At the PET-OMat-S (machine-learned potential) level, Ag3CuSb4 in No. 8 (remark: doubtful) shows an excess enthalpy over a mechanical mixture of Cmcm AgSb and Cmcm CuSb of 6.401 meV per atom.